reidite (zirconium(IV) silicate), point defect Zn$_{Si}$, 1 in 8 | N12 (remark: doubtful: it includes the strain energy of another functional's geometry) | substitutional energy 8.20 eV
Ba$_2$ZrSnO$_6$ [No. 139], point defect F$_{O}$, 1 in 18 | SevenNet-0 (machine-learned potential) | substitutional energy -0.30 eV
1T-VSe2 [P-3m1], Zr substituting for V, 1 in 9 | PET-OMat-S (machine-learned potential) (remark: not the ground state; doubtful: it includes the strain energy of another functional's geometry) | substitutional energy -1.31 eV
ZrIrSn [No. 190], point defect Pt$_{Ir}$ (10-fold site), 1 in 12 | HSE06 hybrid DFT (remark: doubtful: it includes the strain energy of another functional's geometry) | substitutional energy -0.57 eV
GaS [R-3m], Hg substituting for Ga, 1 in 14 | r2SCAN+D3(BJ) | substitutional energy 1.89 eV
Ti4SnSiN2 [P-6m2], As substituting for N, 1 in 8 | r2SCAN+SOC | substitutional energy 4.24 eV
MgLa$_2$Sn$_9$ [No. 123], point defect Ga$_{Sn}$ (site 3 of 4), 1 in 18 | DFT (PBEsol) | substitutional energy 0.26 eV
Zr$_3$S$_3$Se$_2$Te [No. 156], point defect Ta$_{Zr}$ (next to 6 S), 1 in 12 | rVV10 | substitutional energy 2.25 eV
La$_2$AgAl$_7$ [No. 99], point defect Pb$_{Al}$ (site 4 of 5), 1 in 28 | HSE06 hybrid DFT | substitutional energy 1.09 eV
alpha-lanthanum metaborate, point defect As$_{O}$ (site 1 of 3), 1 in 36 | r2SCAN+D4 | substitutional energy 8.03 eV
Ta$_4$AuSiC$_2$ [No. 187], point defect Cd$_{Au}$, 1 in 4 | DFT-LDA (remark: doubtful: it includes the strain energy of another functional's geometry) | substitutional energy 0.53 eV
NaBTiO<sub>4</sub> [I-4], zinc at the boron position, substitution level 1/5 | HSE06 hybrid DFT (remark: doubtful: it includes the strain energy of another functional's geometry) | substitutional energy 6.03 eV